Ba2Ru2Cu4P5 (space group I4/mmm, tetragonal), metal: Ba by r²SCAN -> reductive stability limit versus barium metal 1.09 V, Ba capacity of the first reduction step 39 mAh/g, upper limit of the electrochemical stability window vs. Ba 1.12 V, Ba capacity of the first oxidation step 39 mAh/g